First-principles data

crystal, space group, case, functional, calculated bandgap [eV]
HfZr4N5, I4/mmm, -, HSE06, 0.00
BaNiO3, No. 186, +0.75% biaxial strain in the (0001) plane, r²SCAN, 1.66